First-principles data

- CuPbAg2Br6 (space group #1): r2SCAN+rVV10 DOS(EF) (with SOC) 0.23 per eV per atom
- Zr8Sn2Sb (space group C2/m): r2SCAN ΔEf -0.4 eV per atom
- Pb2BO3F (space group #176): r2SCAN Bader partial charge averaged over Pb sites 1.44 e, Bader partial charge averaged over B sites 2.41 e, Bader partial charge averaged over O sites -1.48 e, Bader partial charge averaged over F sites -0.83 e
- dysprosium hexacyanocobaltate(III) (space group #194): r2SCAN electric field gradient Vzz at N -5.37 ×10²¹ V/m², EFG asymmetry parameter η at the N site 0.01, N quadrupolar coupling magnitude 2.65 MHz, highest NQR transition frequency for N 2.00 MHz
- TiFeIr4Zn2 (space group P4/mmm): r2SCAN magnetization 0.45 T, spin polarization ratio at the Fermi level 48 %
- Co3Si (space group #59): r2SCAN number of electrons in occupied 3d states per Co atom 7.9, band center ε_3d − EF of occupied Co states -2.54 eV, number of electrons in occupied 3p states per Si atom 3.2, band center ε_3p − EF of occupied Si states -5.04 eV
- SnCrAgS4 (space group #74): r2SCAN number of electrons in occupied 4d states per Ag atom 9.8, occupied Ag 4d band center relative to the valence band maximum -3.11 eV, number of electrons in occupied 3d states per Cr atom 4.6, occupied Cr 3d band center relative to the valence band maximum -2.16 eV, number of electrons in occupied 5s states per Sn atom 1.2, occupied Sn 5s band center relative to the valence band maximum -8.01 eV
- Mg2InTaN4 (space group I-42m): r2SCAN shifted to the HSE06 gap long-wavelength index of refraction 2.26, high-frequency dielectric constant 5.11, RI at 589 nm 2.34, long-wavelength birefringence 0.068, birefringence at 589 nm 0.079, Abbe number (νd) 22
- manganic fluoride (space group #14): r2SCAN+U hole mass mh at 30 degrees from [101] 2.6 m_0, hole effective mass along the b axis 4.4 m_0, hole mass mh at 12 degrees from [10−1] 12 m_0
- GdBaO3 (space group #74): r2SCAN magnetization M 1.2 Bohr magnetons per atom
- C16H18Se2 (space group P-1): HSE06 computed smallest direct gap 3.75 eV, bandgap calculated with spin–orbit coupling (SOC) 3.66 eV
- C16H19BrO2S (space group #2): r2SCAN+rVV10 ΔEf -0.1 eV per atom